Calculated properties

HSE run on SiO2 on Si(111), O atom (bonded to 2 Si at 1.62 to 1.63 Å with an angle of 168°; 2.2 Å from the defect's centre; 3.1 Å into the amorphous SiO2 from the interface) at an O vacancy (charge 0; 1.0 Å into the amorphous SiO2 from the interface) in a stack (remark: one small model of the interface) finished: ground-state IAO charge of O = -0.91 e
HSE run on bilayer of a-Al2O3 on top of a-InGaZnO4, O atom (bonded to 1 Fe at 1.81 Å, 1 Al at 1.88 Å and 1 Ga at 2.08 Å; bonded to the added Fe; 0.7 Å into the amorphous InGaZnO4 from the interface) at Fe on Ga's site with added H (charge +1; spin moment 5 μB; 1.6 Å into the amorphous InGaZnO4 from the interface) in a stack (remark: one small model of the interface) finished: ground-state IAO charge of O = -0.93 e
HSE run on bilayer of a-SiO2 on top of a-InGaZnO4, O atom (bonded to 1 H at 1.01 Å, 2 In at 2.12 to 2.19 Å and 1 W at 2.37 Å; bonded to the added H and W; 6.0 Å into the amorphous InGaZnO4 from the other interface) at W on Ga's site with added H (charge +3; spin moment 1 μB; 6.8 Å into the amorphous InGaZnO4 from the interface) in a stack (remark: one small model of the interface; includes a wider rearrangement of the stack; an unsure alignment) finished: ground-state IAO charge of O = -0.79 e
HSE run on bilayer of a-Al2O3 on top of a-InGaZn4O7, O atom (bonded to 2 Al at 1.81 to 1.92 Å and 2 Zn at 1.98 to 2.17 Å; 3.4 Å from the defect's centre; at the interface) at N on O's site with added H (charge 0; 1.7 Å into the amorphous InGaZn4O7 from the interface) in a stack (remark: one small model of the interface) finished: ground-state IAO charge of O = -1.07 e